Calculations on Cu substituting for Pb in β-PbO2 (P42/mnm) (1 in 8) with r2SCAN+rVV10 yield a ΔE_sub of 3.6 eV.